First-principles data

Compound, Symmetry, Method, Result
Y-Cd compound YCd3, "Fm-3m, #225", PW91, DOS within ~0.2 eV of EF 0.346 states/eV per atom; ⟨vF⟩ 7.862 10⁵ m/s; arithmetic mean of the Voigt and Reuss shear moduli 21.64 GPa; E_VRH 57.86 GPa; C11 73.38 GPa; C12 52.10 GPa
indium aluminum gallium arsenide In3AlGa2As6, "P31m, #157", GGA-PBEsol, formation energy -0.24 eV/atom